formula	symmetry	theory	result
GaGe₅MgMn₆	Cm	r2SCAN meta-GGA	N_3d(EF) of Mn in states/(eV·Mn atom) 0.47; N_4s(EF) of Ga in states/(eV·Ga atom) 0.041; N_4p(EF) of Ga in states/(eV·Ga atom) 0.21; N_4s(EF) of Ge in states/(eV·Ge atom) 0.017; N_4p(EF) of Ge in states/(eV·Ge atom) 0.18
Pd2AgAu3	Fddd	r2SCAN meta-GGA	N_4d(EF) of Pd in states/(eV·Pd atom) 0.36; N_4d(EF) of Ag in states/(eV·Ag atom) 0.044; N_5d(EF) of Au in states/(eV·Au atom) 0.083